Calculated properties

formula; space group; system; method; result
orthorhombic Li2MgF4; Cmmm, #65; -; HSE06; ΔHf -3.28 eV per atom
tetragonal Li2MnCl4; I-4, #82; -; PBEsol+SOC; magnetization M 0.71 μB per atom
tialite (Al2TiO5); -; +1.2% isotropic strain within the (001) plane; revTPSS; calculated bandgap 3.08 eV
Au4Ga; I-42m; -; PET-OMat-S (machine-learned potential); ΔHf -0.04 eV per atom